Simulation summary

Crystal & Symmetry & Case & Theory & Remark & Result \\
\hline
SiC & No. 186 & Si vacancy in the core of the Si-core 30° partial of Shockley type on the basal plane, 4H polytype, Burgers vector 1/3⟨1-100⟩, line along ⟨11-20⟩, glide plane (0001), core structure: glide set, with its core atoms paired along the line, one defect per 12.3 Å of line & HSE06 on r²SCAN geometries & the same calculation in r2SCAN missed its lab check in Si; a neighbour fills the vacancy at the core or in the bulk & E$_{b}$ to the dislocation (q = +1, E$_{b}$ > 0 attractive) 2.20 eV; E$_{b}$ to the dislocation (q = +2, E$_{b}$ > 0 attractive) 1.98 eV; E$_{b}$ to the dislocation (q = -1, E$_{b}$ > 0 attractive) 2.80 eV; E$_{b}$ to the dislocation (q = -2, E$_{b}$ > 0 attractive) 2.90 eV \\
monoclinic HfO2 & P21/c & interstitial Rh, charge +3, atom: O with 1 Rh at 2.02 Å and 3 Hf at 2.13 to 2.22 Å, 2.0 Å from the defect & r²SCAN ΔSCF & such values missed their lab check & ΔE$_{B}$(O 1s) relative to the same site in the perfect lattice 1.38 eV; O 1s core-level binding energy shift relative to the average over O sites in the perfect crystal 1.14 eV; initial-state term of ΔE$_{B}$(O 1s) (defective minus perfect crystal, same site) 1.64 eV; final-state relaxation contribution to the O 1s BE shift from the perfect-lattice value at the same site -0.26 eV \\
beta-Si$_{3}$N$_{4}$ & No. 176 & oxygen on the nitrogen site complexed with magnesium on the silicon site, charge +1, spin 1, on the N site with 3 Si at a mean 1.74 Å, about C1 symmetry, nucleus: Mg with 3 N at 1.90 to 2.01 Å and 1 O at 1.94 Å, part of the defect, 1.97 Å from the atom with the most spin & PBEsol on HSE06 geometries & - & ²⁵Mg quadrupolar coupling constant C$_{Q}$ -8.78 MHz; atomic spin population (Voronoi partitioning) 0.000 electrons \\
hexagonal La2O3 & P-3m1 & N on O's site next to a vacancy of O, in its lowest form at each charge & HSE & the supercell may bias an open shell's anisotropy; not checked against measurements & formation energy relative to the unstrained crystal at -1.5% hydrostatic volume strain, defect charge 0 68 meV; formation energy relative to the unstrained crystal at +1.5% hydrostatic volume strain, defect charge 0 -77 meV; ΔE$_{form}$ (-2% biaxial strain, (001) plane, q = 0) 246 meV; ΔE$_{form}$ (+2% biaxial strain, (001) plane, q = 0) -255 meV; strain-induced shift in formation energy for the lowest-energy defect orientation, uniaxial stress along [100], -1% strain, q = 0 22 meV; strain-induced shift in formation energy for the lowest-energy defect orientation, uniaxial stress along [100], +1% strain, q = 0 -20 meV \\
LiAl$_{3}$ & No. 221 & substitutional Al on the Li sublattice paired with a single Li vacancy & GGA-PBEsol & not checked against measurements & binding energy for Li vacancy and Al on Li's site (energy cost of separating the pair) 0.01 eV \\
amorphous InGaZnO4 (cooled at 3 K/ps) & - & Ga atom (with a share of the trapped electrons; neighbours O at 1.90, 1.91 and 1.93 Å; nearest metal Zn at 2.38 Å; 2.76 Å from the defect) at interstitial H (charge -1; as a hydroxyl; nearest metals Zn at 2.5 Å, Ga at 2.7 Å, Ga at 2.8 Å, Zn at 2.8 Å and In at 2.9 Å) & HSE06 on r²SCAN geometries & such values missed their lab check; a learned potential made the glass; metals trap two of the electrons, and in HSE06 such forms are almost never as stable as charge +1 & C_Q (e²qQ/h) of ⁷¹Ga -20.0 MHz; asymmetry parameter of the nuclear quadrupole interaction 0.63 \\
Ru2Al3 & I4/mmm & Cl trapped at a vacancy of Ru, Cl next to 4 Ru and 5 Al, one Al atom moved from its own site to a site of Ru, including the vacancy's formation, Cl taken from HCl with release of H2, removed Ru referred to the pure element & r²SCAN & not checked against measurements & energy of solution ΔE$_{sol}$ (ZPE not included) 4.84 eV; zero-point-corrected energy of solution ΔE$_{sol}$ 4.85 eV \\
an O vacancy near the interface of amorphous Al2O3 on amorphous InGaZn4O7 & - & 2.1 Å into the amorphous Al2O3 from interface 2, total charge +2, reaction: H in the O vacancy + H on a nearby anion → the vacancy + H2 & r²SCAN & one path at one site in one model; not checked against measurements & E$_{a}$,fwd 1.41 eV \\
[Ag(H$_{2}$O)$_{5}$]⁺(aq) + C$_{2}$H$_{8}$N$_{2}$(aq) ⇌ [Ag(C$_{2}$H$_{8}$N$_{2}$)(H$_{2}$O)$_{2}$]⁺(aq) + 3 H$_{2}$O & - & ligand, in any protonation state: ethylenediamine & PBE0-D3(BJ)/SMD//B3LYP-D4 with no outer waters & the same calculation in ωB97M-V/SMD missed its lab check; the method's mean absolute error on like measurements is 8.8 log units; a structure keeps a stray imaginary mode & decadic logarithm of the complexation constant at 25 °C 10.3 \\
Rh(acac)(CO)2 adsorbed on Rh(111) precovered with 10.2 O per nm² & - & 1.57 nm² cell, acac: acetylacetonate & rev-vdW-DF2 & - & q$_{ads}$ (Bader) 0.31 e; ΔΦ$_{ads}$ -0.76 eV; highest harmonic wavenumber of the adsorbate 3104 1/cm \\
cubic diamond (C) & - & substitutional lanthanum dopant, charge state -1, free-carrier scattering neglected, defect concentration 1 × 10²⁰ cm⁻³ & PBEsol (partly with r²SCAN force constants) + T-matrix and Boltzmann transport & the same calculation in r2SCAN missed its lab check on dopants that give free carriers; from a small supercell, whose images affect the defect strongly & mean phonon-defect scattering rate at 4 THz (mass perturbation only) 11 ns⁻¹; mean phonon-defect scattering rate at 6 THz (mass perturbation only) 360 ns⁻¹; mean phonon-defect scattering rate at 8 THz (mass perturbation only) 510 ns⁻¹; mean phonon-defect scattering rate at 12 THz (mass perturbation only) 85 ns⁻¹; mean phonon-defect scattering rate at 16 THz (mass perturbation only) 57 ns⁻¹; mean phonon-defect scattering rate at 24 THz (mass perturbation only) 80 ns⁻¹ \\
Cu self-diffusion along the coincidence interface of Cu(111) with W(110) & - & matched at 10:8 surface cells, rotated by 5.3°, W strained by -0.3% and -2.3% & RPBE & the same calculation in r2SCAN missed its lab check; an idealized interface & copper vacancy formation energy 0.92 eV; self-interstitial formation energy E$_{f}$^SIA of Cu 2.14 eV \\
Al(111) with 8.2 H per nm² on its terrace & - & etch step *AlH + *H → AlH2(g) (the Al is an adatom, and takes H from the terrace), 1.10 nm² cell & transition-state theory on RPBE//r²SCAN+rVV10 & not checked against measurements; the products lie above the transition state & decimal logarithm of the rate constant for surmounting the barrier (s⁻¹) at T = 25 °C 11.2 \\
wurtzite Al0.75Sc0.25N with Y on 8.33% of the cation sites & - & (0001) film at 0% biaxial strain, one quasi-random Al32Sc12Y4N48 cell & r²SCAN & not checked against measurements & c-axis longitudinal acoustic velocity with piezoelectric stiffening 8.71 km s⁻¹ \\
reaction IrCl⁻(g) → Ir(g) + Cl⁻(g) & - & - & ωB97M-V//ωB97X-D3(BJ) & not checked against measurements; includes a large, rough spin-orbit shift; a ground state's spin is unsure & dissociation energy at 0 K 1.77 eV \\
gas-phase reaction RuO4 + SiH3OH → RuO3(OSiH3)(OH) & - & second reactant: a molecular model of a lone silanol, in its smallest model; surface modeled: silica & transition-state theory with Eckart tunneling on PBE0-D3(BJ)//ωB97X-D3(BJ) & not checked against measurements & log10 k at 100 °C (high-pressure limit, k in cm³ molecule⁻¹ s⁻¹) -29.5; log10 k at 200 °C (high-pressure limit, k in cm³ molecule⁻¹ s⁻¹) -26.2; log10 k at 300 °C (high-pressure limit, k in cm³ molecule⁻¹ s⁻¹) -24.1; log10 k at 400 °C (high-pressure limit, k in cm³ molecule⁻¹ s⁻¹) -22.5 \\
SiOCH, modeled as methylated amorphous SiO$_{2}$ with 2.8 Si-CH$_{3}$ and 1.4 OH per nm² & - & (2,4-dimethylpentadienyl)(ethylcyclopentadienyl)ruthenium adsorbed on a full inhibitor layer of butylphosphonic acid (bound by BuPO3H2 + OH* → PC4H10O3* + H2O; 0.7 per nm²), slab cell with a surface area of 1.45 nm² & transition-state theory on rev-vdW-DF2//r²SCAN+rVV10 & not checked against measurements; one patch of a glass that a learned potential made; the slab may have a lower form; with estimated vibrations & Arrhenius desorption activation energy of the intact molecule at 250 °C 0.66 eV; log10(k$_{des}$/s⁻¹) for molecular desorption at 150 °C 11.0; log10(k$_{des}$/s⁻¹) for molecular desorption at 250 °C 12.5 \\
Y-doped wurtzite GaN with Y on 8.33% of cation sites & - & (0001) film, in-plane biaxial strain +3%, a single quasi-random Ga$_{44}$Y$_{4}$N$_{48}$ configuration, best (lowest) unconstrained path found for reversing P in 48 f.u. & HSE06 on r²SCAN+rVV10 geometries & - & computed bandgap (at the transition state) 2.61 eV \\
reaction tmeda* → CH3N(CH3)CH2CHN(CH3)CH3* + H* on Ni(111) & - & tmeda: tetramethylethylenediamine & r²SCAN+rVV10//rev-vdW-DF2 & the same calculation in rev-vdW-DF2 missed its lab check & E$_{TS}$ − E$_{IS}$, with the adsorbed reactant as initial state 0.75 eV; apparent activation energy relative to the gas-phase reactant -1.17 eV \\
gaseous GaCl2 & - & name: gallium dichloride & ωB97M-V//ωB97X-D3(BJ) & - & energy of the relaxed cation relative to the cation at the neutral geometry -1.22 eV; ΔE for anion relaxation from the neutral equilibrium structure -0.66 eV \\
layered hexagonal GaN doped with 16.7 cat% Sc, held flat & - & on a wurtzite-phase (0001) template at 0% epitaxial strain, single quasirandom Ga$_{40}$Sc$_{8}$N$_{48}$ supercell & HSE06 on r²SCAN+rVV10 geometries & not checked against measurements & ΔE$_{v}$ (E$_{v}$ minus that of the wurtzite film, anion-referenced) 0.60 eV; lowest unoccupied level with respect to that of the wurtzite film, using the anions for alignment 0.27 eV \\
bixbyite In$_{2}$O$_{3}$ & - & vacant oxygen site complexed with magnesium on the indium site, charge +2, spin 1/2, on the In site with 6 O at a mean 2.19 Å, about C1 symmetry, nucleus: In with 6 O at 2.12 to 2.36 Å, 4.62 Å from the atom with the most spin & PBEsol on HSE06 geometries & - & indium-115 quadrupole coupling constant eQV_zz/h -121 MHz; atomic spin population (Voronoi partitioning) 0.003 electrons \\
AlPt & No. 198 & 0.2 atomic percent excess platinum & PBEsol + transition-state theory with r²SCAN vibrations & the same calculation in r2SCAN missed its lab check on diffusion in compounds; a lower path may exist & E$_{a}$(D$_{f}$.u., 300 °C) for net transport of whole formula units, non-tracer 2.07 eV; log10 D of whole formula units (D in cm²/s, net transport, not tracer) at 100 °C -32.3; log10 D of whole formula units (D in cm²/s, net transport, not tracer) at 300 °C -22.5; log10 D of whole formula units (D in cm²/s, net transport, not tracer) at 400 °C -19.8 \\
oxidation by aqueous H$_{2}$O$_{2}$ of the Si–Si bond in silicon modeled as a SiH$_{2}$(OH)–Si(OH)$_{3}$ cluster & - & +3 explicit H₂O, c(etchant) = 1 mol/L, stepwise oxidation, alternative to the most favorable path found & DLPNO-CCSD(T)/CBS//B3LYP-D4 plus ωB97M-V/SMD solvation & this method missed its lab check & Gibbs free energy barrier at 25 °C (largest rise from the reactants or any preceding minimum) 93.1 kJ mol⁻¹ \\
Si$_{32}$C$_{16}$O$_{48}$H$_{32}$ supercell representing OSG (SiCOH) with one CH$_{2}$ bridge per three oxygen bridges & - & reaction Si-O + HBr → Si-Br + H-O of one molecule with one Si-O bond, one bond selected for low E$_{product}$, r = 1.62 Å, θ(Si–O–Si) = 131°, nearest neighbors of attacked Si: 4 O, of leaving O: 2 Si & transition-state theory on r²SCAN+rVV10 & not checked against measurements; the glass is a bond-switching model; the highest of 2 saddles; rough, as the saddle's unstable mode wasn't resolved; no tunnelling or back reaction & log₁₀ A (pre-exponential factor A in s⁻¹, with zero-point correction, 900 °C) 11.1 \\
bare MgO (100) substrate & - & O atom (bonded to C, and to Mg of the surface) of intact adsorbed acetic acid, adsorbed at a surface density of 0.71 × 10¹⁴ per cm² & r²SCAN+rVV10 & at best metastable, as a reacted form is lower & d(O–C) 1.21 Å; O–Mg(surf) bond length 2.17 Å; vertical distance above the highest heavy atom of the adsorbate-free surface 2.3 Å \\
cerium-doped tetragonal-phase HfO$_{2}$ (P42/nmc), doping level 6.25% of cation sites & - & in-plane cell vectors of the polar phase's (001) plane scaled by 0% biaxial strain, own orientation of lowest energy, one special quasi-random Hf$_{30}$Ce$_{2}$O$_{64}$ cell & GGA-PBEsol & the same calculation in r2SCAN+rVV10 missed its lab check & energy referenced to the polar Pca21 film 65.4 meV per formula unit \\
substitutional La at the Hf site in an amorphous HfO$_{2}$ stack between Ti$_{3}$AlC(001) electrodes & - & distance to the outermost electrode plane 2.7 Å, interface 1, neighbours: 1 Al, 5 O, sheet density 7.2×10¹³ cm⁻² & HSE & one site in one model; run without spin; a hybrid's energy for a metal is a doubtful reference; not checked against measurements & formation energy E$_{form}$ at the metal electrode's Fermi level (chemical potentials from dhcp La and hcp Hf) -0.84 eV \\
gas-phase reaction SnCl2(NCMe) → SnCl2 + MeCN & - & NCMe: acetonitrile & PBE0-D3(BJ) & - & Sn-L bond length in the reactant (L = leaving ligand, bound through N) 2.507 Å; cumulative Wiberg-Mayer bond order of the leaving ligand to the remaining fragment 0.27; relaxed force constant of the dissociating bond 28 N/m; net charge on the dissociating ligand in the undissociated reactant from Bader analysis 0.05 e; vertical electronic dissociation energy (unrelaxed fragments) 67 kJ mol⁻¹ \\
(Al, Ta) co-doped rutile TiO$_{2}$ with 1 Al and 1 Ta on Ti sites in 8 formula units & - & (110) layer lattice-matched by strain to SnO$_{2}$, lowest in energy of the arrangements tried, Cm space group, parent rutile cell axes with a ≤ b & r²SCAN+rVV10 & not checked against measurements; functionals give different space groups; for one orientation of the dopants & cell parameter a 4.599 Å; lattice constant b 4.599 Å; lattice constant c 3.201 Å; formula-unit volume 33.76 Å^3; maximum angular distortion of the unit cell from 90° 4.1 deg \\
B-doped Si$_{3}$Ge (P-4m2, 2.08% of Si sites substituted, 7.5×10²⁰ cm⁻³) & - & ordered alloy, periodic array of neutral dopants, site beside 4 Si, at the undoped r2SCAN lattice, site symmetry -42m, no spin-orbit coupling & r²SCAN & the same calculation in HSE06 missed its lab check; another form is close in energy, and other methods may prefer it & c-axis optical mass m*$_{opt}$ (undoped host, rigid bands, same hole concentration) 0.343 m_0; m*$_{opt}$ ⊥ c (rigid-band model of the undoped host at the same hole density) 0.344 m_0 \\
wurtzite AlN & P63mc & B on Al's site next to O on N's site, charge +1, Cs symmetry, atom: the defect's B, with 3 N as neighbours & r²SCAN & - & ω$_{E}$ (stiffest axis, all other atoms clamped) 812 1/cm; ν̃_E (intermediate-stiffness axis, all other atoms fixed) 808 1/cm; Einstein-oscillator wavenumber ν̃_E for one atom vibrating along its axis of smallest force constant in an otherwise rigid lattice 651 1/cm \\